Computed values

Al3Ag [P4/mmm] by DFT (LDA) => formation energy per atom -0.04 eV atom⁻¹